crystal	system	theory	remark	harmonic wavenumber [cm-1]
Q³ α-cristobalite SiO<sub>2</sub>(101) surface (4.9 SiOH nm⁻²)	band of the O-H stretch of OH bonded to Si (one mode per cell) at the reacting site after the step O-H* + SiMe3(OEt) → O-SiMe2(OEt)* + CH4, A<sub>cell</sub> = 1.6 nm²	rev-vdW-DF2	such values missed their lab check in r2SCAN+rVV10; the product may have lower forms	3651